Calculated properties

Ni7PtSi8 (space group P-1, #2); DFT-r2SCAN (remark: 23% if the elements aren't told apart); percentage of total facet area from the dominant form in the equilibrium morphology: 12.5 %